Calculated properties

At the HSE level, the (110) surface of HfZrCoNi (Amm2) (3.8 Å film) shows a vacuum work function of 3.81 eV.
At the GGA-PBEsol level, VMoCr2N4(11-20) (P-6m2, #187) (film thickness 6.9 Å) (remark: doubtful) shows a vacuum work function of 4.12 eV.
According to SOGGA, CuAg4(110) (P4/mmm, #123) (film thickness 8.1 Å) has a vacuum work function of 4.34 eV.
According to DFT-LDA, a (100) film of AlGa2MgCa (approx. thickness 11 Å, Ge instead of the outermost Al) has a vacuum work function of 3.91 eV.
At the HSE level, a (110) film of PtRu3GeSi3 (thickness ≈ 11 Å) shows a vacuum work function of 4.90 eV.
According to GAM, the (001) surface of Cs4CaF5 (I4/m) (9.0 Å film) has a vacuum work function of 2.02 eV.
At the DFT-LDA level, CuCaAs(11-20) (P-6m2, #187) (film thickness 8.1 Å) shows a vacuum work function of 3.81 eV.
According to vdW-DF2, a (010) film of Co5Fe (approx. thickness 10 Å, Pt instead of the outermost Co) has a vacuum work function of 5.24 eV.
At the HSE level, CoRu2Mo(11-20) (P-6m2, #187) (film thickness 4.0 Å) shows a vacuum work function of 4.06 eV.
At the r2SCAN+rVV10 level, Sn3AsTe2(001) (C2/m, #12) (film thickness 19.7 Å) shows a vacuum work function of 4.71 eV.
At the GGA-PBEsol level, CuV5(010) (Cmmm, #65) (film thickness 6.0 Å) shows a vacuum work function of 4.93 eV.
At the r²SCAN level, a (11-20)-oriented surface of dihafnium sulfide (Hf2S) (P-3m1, #164) (film thickness 5.1 Å) shows a vacuum work function of 3.51 eV.